DFT results

We ran r²SCAN+rVV10 on the BaWO$_4$(101) (scheelite type)/Mo(110) interface (remark: this method failed a lab check: a work of adhesion's change between two substrates) and found that its ideal work of separation is 0.680 J/m², its interfacial work of adhesion (bounded above by 2γ of the metal) is 0.675 J/m² and its wetting angle is 143 degrees.
We ran G0W0 with spin-orbit coupling on tetragonal PbCaF$_4$ in P4/mmm and found that its theoretical energy band gap is 6.91 eV.
When the LaCu$_2$(10-11) [P6/mmm]/SrTiO$_3$(100) [Pm-3m] interface is calculated with r²SCAN+rVV10 (remark: this method failed a lab check: work of separation), the ideal work of separation is 2.31 J/m².
When the WP$_2$(111) [Cmc2$_1$]/BeS(110) [F-43m] interface is calculated with r²SCAN+rVV10 (remark: this method failed a lab check: work of separation), the ideal work of separation is 0.606 J/m².